Simulation summary

SnTi2Zn (I4/mmm, No. 139), (100) surface plane, 8.0 Å film by DFT-r2SCAN -> average distance from each atom to its closest neighbor 2.805 Å, extent of the slab's atomic coordinates along the surface normal 6.451 Å, minimum distance between any two atoms 2.777 Å
Cs2F4O2Os (C2/m, No. 12), F_i[0], 36-atom cell, from the pure elements by DFT-r2SCAN (remark: doubtful) -> defect formation energy -0.5 eV
Ge3Ta2Zr3 (P6_3/mcm, No. 193) by AM05 -> density of states N(E) averaged over approximately EF ± 0.4 eV 0.584 states/eV per atom
Au4Cu2Pd (P4/mmm, No. 123) by optPBE-vdW -> density of states N(E) averaged over approximately EF ± 0.4 eV 0.286 states/eV per atom
Al2AsIn2Sb3 (P1, No. 1), (010) surface plane, 6.6 Å film by HSE12s -> calculated minimum direct band gap 0.782 eV
Mg2LaAg (F-43m), Y substituting for La, 1 in 8 by DFT-PBEsol -> density of states N(E) averaged over approximately EF ± 0.4 eV 0.596 states/eV per atom
AlCu2Se2Te (Cmc2_1, No. 36), (100) surface plane, 5.9 Å film by DFT-HSE06 -> density of states N(E) averaged over approximately EF ± 0.2 eV 0.714 states/eV per atom
Ga5AlN5As (P3), neutral N vacancy (site 3 of 3), 36-atom cell by r2SCAN+rVV10 -> M_tot per cell 1.001 Bohr magnetons, largest local magnetic moment (spin contribution) 0.243 Bohr magnetons